We ran r2SCAN on CaMg2Hg3O6 [C2/m, #12] and found that its hole effective mass (harmonic mean over directions) is 1.292 m₀.
We ran vdW-DF3-opt2 on BaPbTiNbO6 [I4/mmm, #139] (P = 4.5 GPa) and found that its calculated VBM–CBM gap is 0.00 eV.
We ran LDA on Co2Pd3Pt3 [Fmmm, #69] (remark: not the ground state) and found that its calculated VBM–CBM gap is 0.00 eV.
We ran r2SCAN on Ag3VS3Te [R3m, #160] and found that its single-crystal elastic constant C13 is 18.42 GPa, its single-crystal elastic constant C33 is 23.49 GPa, its single-crystal elastic constant C44 is 12.87 GPa, its Poisson's ratio νH in the Hill approximation is 0.319, its polycrystalline longitudinal sound velocity is 2.817 km s⁻¹ and its transverse elastic wave velocity in the polycrystal is 1.454 km s⁻¹.
When Rh5Pt [P-62m] is calculated with LDA, the density of states within about 0.2 eV of the Fermi energy is 1.784 states/eV per atom.
We ran r²SCAN+D3(BJ) on VTe3 [Cmcm] (at 0.5 GPa) and found that its distance from vanadium to the furthest atom in its first coordination sphere is 2.909 Å and its change in cell volume is -1.198 %.
When YB6 [Pm-3m, #221] (uniaxial strain ∥ [111]: +3%, transverse dimensions constant) is calculated with PBEsol, the density of states within about 0.2 eV of the Fermi energy is 0.123 states/eV per atom, the strain energy is 5.559 meV/atom and the uniaxial stress (tension positive) is 6.095 GPa.
When Ta2Pd3Au4 [C2/m, #12] is calculated with PBEsol, the mean atomic volume is 16.0 Å^3/atom.